r2SCAN on HSE06 geometries run on diamond cubic Si (space group Fd-3m), interstitial ruthenium, charge 0, spin 1, about Td symmetry, nucleus: Si with 4 Si at 2.33 to 2.39 Å and 1 Ru at 2.44 Å, 2.44 Å from the atom with the most spin, mean of 4 alike finished: net unpaired spin inside the atomic Voronoi polyhedron = 0.129 electrons